First-principles data

Q: What does r²SCAN give for manganese molybdate [F-43m, No. 216]?
A: The net magnetic moment μ is 0.00 μB per atom.

Q: What does HSE06 give for Pb2Bi4Sb2Te11 [R-3m, No. 166]?
A: The calculated E_g (direct) is 0.86 eV.

Task: estimate the r²SCAN+U result for Li2CoTiO4 [P2/c, No. 13].
Answer: calculated bandgap 2.50 eV

Q: What does r²SCAN give for CmCuPO [P4/nmm, No. 129]?
A: The maximum local magnetic moment is 6.29 μB, the saturation magnetic polarisation J_s is 0.00 T, the magnitude of the spin polarization at the Fermi level is 0.0 % and the energy change from FM to the most stable non-FM ordering is -28 meV per magnetic atom.